DFT results

MgRh2B2 in #139 / r²SCAN / dNN(B–B) 1.86 angstrom / shortest Rh–B distance 2.19 angstrom / shortest Mg–Rh distance 2.77 angstrom